First-principles data

With PET-OMAD-S (machine-learned potential), we obtain for AlInSb2 in I-42d a volume per atom of 31.7 Å^3/atom.

Calculations on the SnZnO3(100) surface in C2/m (film thickness 6.3 Å) with DFT (PBE) yield an E_vac − E_CBM of 5.61 eV.

Calculations on K2BrCl in P4/mmm with DFT (PBEsol) yield a volume per atom of 28.1 Å^3/atom.

Experimentally, Ag (Fm-3m) has a mean surface energy of 1.12 J/m² (solid at melting point). With DFT-LDA, we obtain for the (0001) surface of hcp Ag in P63/mmc (4.8 Å film) (remark: doubtful: it includes the strain energy of another functional's geometry) a surface energy per unit area of 1.15 J/m2.

With DFT (PBEsol), we obtain for ZrTi2N3 in I4/mmm a density of states within about 0.2 eV of the Fermi energy of 0.381 states/eV per atom.

With PET-MAD-S 1.6 (machine-learned potential), we obtain for Te-site I (ITe) in MoTaS2Te2 in P-6m2 (site fraction 1/8) (remark: doubtful: it includes the strain energy of another functional's geometry) a substitution energy E_sub of -0.19 eV.

With DFT (PBE), we obtain for CaAl2PbSi in P3m1 an E_form of -0.15 eV/atom.

With mBJ, we obtain for a neutral S monovacancy (VS) (site 2 of 5) in Mg6S5Se in P3m1 (36-atom supercell) a calculated widest gap in the density of states around EF of 3.035 eV and a calculated E_gap (HOMO-LUMO) of 3.035 eV.

With DFT (PBEsol), we obtain for a (010)-oriented film of SrBa (approx. thickness: 13 Å, orientation: {110} (parent cubic basis), substitution: La for outermost Ba) an average nearest-neighbor distance ⟨dNN⟩ of 3.867 angstrom, a thickness between the outermost atoms of 10.03 angstrom and a separation between a replacement atom and the closest atom in the rest of the thin film of 3.736 angstrom.

With rSCAN, we obtain for InGaTe2 in P-6m2 (remark: doubtful: it includes the strain energy of another functional's geometry) an E_form of -0.44 eV/atom.

With GFN1-xTB (tight binding), we obtain for a neutral lattice vacancy (VGe) in BC8 Ge (32-atom supercell) a density of states within about 0.4 eV of the Fermi energy of 0.313 states/eV per atom.

In experiments on Al2O3 (alpha, R-3c), the formation enthalpy is -400 kcal/mol (298 K). With PBE+D3, we obtain for θ-Al2O3 in C2/m an E_form of -3.04 eV/atom.